Simulation summary

Within PBE+D3(BJ), TaMo₂S₅Se (Cm) is found to have a formation energy of -1.0 eV per atom.
CoNiSi2As2 (R3m) was studied in LDA (remark: doubtful: it includes the strain energy of another functional's geometry), where its formation energy equals -0.2 eV per atom.